Calculated properties

At the r2SCAN+rVV10 level, one CO2 molecule in densified a-SiO2 (remark: not checked against measurements; the glass is a bond-switching model) shows an E(host + gas) − E(host) − E(free gas) at the most stable site (median of 5 cells) of -0.24 eV and a ΔE_sol with ZPE (most stable site, relative to the free gas, < 0 if bound, median of 5 cells) of -0.20 eV.

According to PBE0-D3(BJ) on r2SCAN+rVV10 geometries, one NH3 molecule in borophosphosilicate glass with a 3:2:14 molar ratio of boron to phosphorus to silicon (model composition Si28B6P4O75) (remark: not checked against measurements; the glass is a bond-switching model; in some cells a structure isn't fully relaxed) has an E(host + gas) − E(host) − E(free gas) at the most stable site (median of 5 cells) of -1.00 eV.